Computed values

At the HSE06 hybrid DFT level, MgCd3ZnS3Se2 [No. 8] shows a mean bond length at the Cd site for 4-fold coordination of 2.580 Å and a mean bond length at the Mg site for 4-fold coordination of 2.533 Å.